First-principles data

Crystal, Symmetry, Case, Theory, Result
MgNi4Ga3, R-3m, "Al(Ga) defect (8-fold site), 1 in 12", DFT-PBEsol, DOS within ~0.4 eV of E_F 0.483 states/eV per atom
MoVS2Se2, P-6m2, "Bi substituting for Mo, 1 in 4", r2SCAN+D3(BJ), DOS within ~0.4 eV of E_F 0.420 states/eV per atom; spin polarization around the Fermi energy 9.30 %; net spin magnetisation per cell 5.959 Bohr magnetons; largest on-site spin moment 1.246 Bohr magnetons
Zr3InC, C2/m, "neutral Va(Zr) defect (14-fold site), 30-atom cell", WC, DOS within ~0.4 eV of E_F 0.639 states/eV per atom
Nb3Mo3AgAl, R3, "Re(Mo) defect, 8.33% Re", v2-sregTM, DOS within ~0.4 eV of E_F 1.012 states/eV per atom
CrB-type NbB, -, "Pd(Nb) defect, 1 in 14", DFT-PBEsol, DOS within ~0.4 eV of E_F 0.313 states/eV per atom
CdSnSeTe, R3m, -, r2SCAN+D3(BJ), DOS within ~0.4 eV of E_F 0.137 states/eV per atom
Cu2C3S3, P-1, "Ru(Cu) defect (site 2 of 3), 25% Ru", DFT (LDA), DOS within ~0.4 eV of E_F 0.307 states/eV per atom
Fe2PdNi9, P4/mmm, -, DFT-PBEsol, DOS within ~0.4 eV of E_F 1.030 states/eV per atom; spin polarization around the Fermi energy -52.74 %; largest on-site spin moment 2.838 Bohr magnetons